First-principles data

Mg3Au2Ge4 (space group C2/m) was studied in DFT (PBEsol), where its mean distance from Ge to its 4 nearest neighbours equals 2.616 Å. Within r²SCAN+SOC, the (10-10) surface of trigonal PtAgBi2 (space group P-3m1) (11.5 Å film) is found to have a density of states within about 0.2 eV of the Fermi level of 0.418 states/eV per atom. The (001) surface of tetragonal Fr5HF4 (space group I4/m) (6.1 Å film) was studied in r²SCAN+D4, where its electron affinity equals 0.4 eV. Within mTASK, a neutral sodium antisite on the potassium site in MgZn2-type KNa2 (36-atom cell) is found to have a density of states within about 0.4 eV of the Fermi level of 0.477 states/eV per atom. tetragonal VRuNiGa (space group I-4m2) was studied in rev-vdW-DF2, where its density of states within about 0.4 eV of the Fermi level equals 0.794 states/eV per atom. Within rVV10, the (110) surface of cubic AgAuSn (space group F-43m) (6.8 Å film) is found to have a density of states within about 0.2 eV of the Fermi level of 0.470 states/eV per atom. rhombohedral ordered W0.875Mo0.125 (space group R-3m) was studied in N12, where its density of states within about 0.4 eV of the Fermi level equals 0.559 states/eV per atom. Palladium at the titanium position in LiNbO3-type ZnTiO3 (1 in 8) was studied in r²SCAN+rVV10, where its substitution energy equals 8.9 eV. Within PET-OMat-S (machine-learned potential), orthorhombic Mn2FeSn (space group Cmcm) is found to have a volume of 15 Å³ per atom. Within r2SCAN meta-GGA, orthorhombic Mg2Pt3Al (space group Cmmm) is found to have a density of states within about 0.4 eV of the Fermi level of 0.224 states/eV per atom. The (110) surface of Pt4NiAg (space group P4/mmm) (5.8 Å film) was studied in BEEF-vdW (remark: doubtful: it includes the strain energy of another functional's geometry), where its surface energy equals 1.7 J/m². The (100) surface of tetragonal Ta6VFe (space group I4/mmm) (11.2 Å film) was studied in GAM, where its density of states within about 0.2 eV of the Fermi level equals 1.183 states/eV per atom.